[ωB97X-D3(BJ)] reaction of YCl3 with H2O2 to form Y(OOH)Cl2 and HCl in the gas phase: length of the reacting Y–Cl bond in the first reactant = 2.43 Å, MBO of the reacting Y–Cl bond in reactant 1 = 1.02, net charge on the Y atom in reactant 1 by Hirshfeld partitioning = 0.87 e, H–O bond length (reacting bond, second reactant) = 0.97 Å, MBO of the reacting H–O bond in reactant 2 = 0.98
[HSE06 ΔSCF] amorphous SiO2 capped with amorphous Al2O3, Al atom (bonded to 1 H at 1.68 Å and 4 O at 1.78 to 1.96 Å; bonded to the added H; 1.6 Å into the amorphous Al2O3 from the interface) at interstitial H (charge -1; 2.2 Å into the amorphous Al2O3 from the interface) in a stack (remark: atoms' shifts narrowly missed their lab check; one small model of the interface; includes a wider rearrangement of the stack; the frozen core made Al's shifts 12% off in test molecules): Al 2p BE shift vs. the same atom without the defect = -0.80 eV
[DFT-r2SCAN] cubic N1 V1 [Fm-3m, no. 225], in shear on (111) along [11-2], other stresses relaxed (remark: in r2SCAN the structure is unstable, or nearly so, even before it's strained): true stress in shear at 42% strain = 48.9 GPa, true stress in shear at 45.5% strain = 50.4 GPa, true stress in shear at 49% strain = 51.5 GPa, true stress in shear at 52.5% strain = 51.3 GPa, true stress in shear at 56% strain = 50.5 GPa, true stress in shear at 59.5% strain = 48.9 GPa
[HSE06-D3(BJ)//r2SCAN+rVV10] slab of AlN(10-10) with one OH adsorbed at each top-layer Al site and one H at each top-layer N site, etch step *Al + *OH + HF(g) + H2O(g) → *Al-F + H2O(g) + H2O(g) (HF turning OH into H2O, with H2O as the proton's relay), 0.93 nm² cell (remark: the surface is metastable, as it has a lower form): theoretical E_gap (thin slab, incl. surface states, before reaction) = 5.85 eV, position of the slab's highest filled level prior to reaction, with the vacuum level set to zero = -7.55 eV, E_LUMO (slab, before reaction, vs. vacuum) = -1.69 eV, theoretical thin-slab band gap including surface states at the transition state = 5.80 eV, theoretical thin-slab E_gap incl. surface states after reaction and desorption of any volatile product = 5.87 eV, position of the slab's highest occupied electronic level after the step and loss of any gaseous product (vacuum level set to zero) = -7.78 eV
[HSE06-D3(BJ)//r2SCAN+rVV10] crystalline PbF2 [Fm-3m], etch reaction PbF2(s) + 2 HCOOH(g) → Pb(HCOO)2(g) + 2 HF(g) (remark: only r2SCAN+rVV10 has a lab check's verdict): total reaction energy per atom removed = 2.04 eV
[transition-state theory with Eckart tunneling on PW6B95-D3(BJ)//ωB97X-D3(BJ)] gas-phase oxygen transfer Rh(acac) + N2O → RhO(acac) + N2, acac: acetylacetonate (remark: the same calculation in ωB97M-V missed its lab check on rates; a ground state's spin is unsure; a lower saddle may exist; a far lower saddle may exist): log10 k at 100 °C (high-pressure limit, k in cm³ molecule⁻¹ s⁻¹) = -15.0, log10 k at 200 °C (high-pressure limit, k in cm³ molecule⁻¹ s⁻¹) = -14.7, log10 k at 300 °C (high-pressure limit, k in cm³ molecule⁻¹ s⁻¹) = -14.6, log10 k at 400 °C (high-pressure limit, k in cm³ molecule⁻¹ s⁻¹) = -14.4
[transition-state theory on rev-vdW-DF2//r2SCAN+rVV10] α-cristobalite SiO2(101) with 4.9 Q3 silanols (single Si-OH) per nm², reaction O-SbBr2* + H2O → O-SbBr(OH)* + HBr (co-reactant's ligand exchange; following O-H* + SbBr3 → O-SbBr2* + HBr; the grafted Sb is bonded to one O of the surface), 1.63 nm² cell (remark: r2SCAN+rVV10 missed its lab check on barriers; a barrierless path may exist; a lower path may exist; the products lie above the transition state): log10 k_ads→TS (k in s⁻¹) at 300 °C = 5.5, log10 k_ads→TS (k in s⁻¹) at 400 °C = 6.4
[harmonic transition-state theory on optB88-vdW//rev-vdW-DF2] dissociation of adsorbed CH3OH to adsorbed CH2OH and H on Ir(111) with 1.9 preadsorbed acetylacetonate ligands per nm², 1.61 nm² cell, acac: acetylacetonate (remark: the same calculation in rev-vdW-DF2 missed its lab check on clean surfaces' barriers): log10 kf(200 °C) in s⁻¹ = 6.7, log10 kf(300 °C) in s⁻¹ = 7.9, log10 kf(400 °C) in s⁻¹ = 8.7, log10 of the site-normalized backward rate constant in s⁻¹ at unit coverages, 300 °C = 6.7
[HSE06 on r2SCAN+rVV10 geometries] Gd-doped wurtzite GaN with Gd on 33.3% of cation sites, (0001) film at +3% biaxial strain, one quasi-random Ga32Gd16N48 cell, uniform polarization reversal through the layered hexagonal structure (remark: not checked against measurements): polarisation switching barrier = 257.3 meV per formula unit
[r2SCAN molecular dynamics] InGaAs2, recoiling Ga atom, CuAu-ordered zinc blende structure, bonded to 4 As, 144-atom cell at 0 K, kicked about 3° off [100], 51° from pointing at a bonded neighbour, on a line that passes 1.9 Å from the As atom 4.5 Å ahead: highest kinetic energy reached by any atom except the primary knock-on atom after a recoil of 6.91 eV = 0.7 eV, highest kinetic energy reached by any atom except the primary knock-on atom after a recoil of 8.29 eV = 1.1 eV, highest kinetic energy reached by any atom except the primary knock-on atom after a recoil of 9.95 eV = 0.8 eV, highest kinetic energy reached by any atom except the primary knock-on atom after a recoil of 11.9 eV = 0.8 eV, highest kinetic energy reached by any atom except the primary knock-on atom after a recoil of 14.3 eV = 1.8 eV, highest kinetic energy reached by any atom except the primary knock-on atom after a recoil of 15.7 eV = 2.8 eV
[LC-ωPBE-D3(BJ)/SMD//B3LYP-D4] aqueous reaction H2O + H16GeOSi9 (SMILES [OH][Ge]12[SiH2][SiH]3[SiH2][SiH]([SiH2][SiH]([SiH2]3)[SiH2]1)[SiH2]2) → H18GeO2Si9 (SMILES [OH][Ge]1([OH])[SiH2][SiH]2[SiH2][SiH]([SiH3])[SiH2][SiH]([SiH2]2)[SiH2]1), undissociated molecules at 1 mol/L in pure water, no explicit solvent (remark: checked against only a few measurements): G(products) − G(reactants) at 25 °C = 24.2 kJ/mol
[r2SCAN ΔSCF on r2SCAN+rVV10 geometries] clean Cu(111), N atom (in C8H24N4Ta; bonded to 2 C and Ta; one of 4 alike) of the adsorbed product of the step Ta(NMe2)5 → Ta(NMe2)4* + NMe2*, coverage 1.14 per nm² (remark: not checked against measurements; the product may have lower forms; the hole is probably overscreened in this small cell): core-level N 1s binding-energy shift (relative to N bonded to 2 C and Ta in gaseous Ta(NMe2)5, a mean over 5 such atoms, after adding the adsorbate-free surface's work function) = 0.97 eV, final-state (screening) part of the N 1s shift (relative to N bonded to 2 C and Ta in gaseous Ta(NMe2)5, a mean over 5 such atoms, after adding the adsorbate-free surface's work function) = -1.87 eV